Computed values

| Crystal | Method | Remark | Result |
|---|---|---|---|
| amorphous Si56Al22Zr22 oxynitride with 22% N | r2SCAN with HSE06's shift | a learned potential made the glass | calculated Tauc gap 4.25 eV; refractive index at 633 nm 1.822 |
| melt-quenched amorphous Ge44Se56 (at.%) | r2SCAN with HSE06's shift | a learned potential made the glass | refractive index at 1550 nm 3.069 |
| melt-quenched amorphous As25Sb36Te14Se25 (at.%) | r2SCAN with HSE06's shift | a learned potential made the glass | refractive index at 1550 nm 4.457 |
| a-Co68Mo12P14C6 (at.%) | DFT-r2SCAN | a learned potential made the glass | density 8.421 g/cm³; mean coordination 11.8; mean bond length 2.499 Å; formation energy 0.0357 eV/atom |